monoclinic zirconium oxide [P21/c, monoclinic], Os atom occupying a Zr lattice site, charge -1, spin 1/2, about C1 symmetry, nucleus: Zr with 7 O at 2.06 to 2.26 Å, 3.19 Å from the atom with the most spin
functional: HSE06
remark: hardly checked against measurements for such a metal; the isotropic part is numerically unsure by about 3 MHz; the isotropic part lacks core polarization
a_iso(⁹¹Zr): -12.5 MHz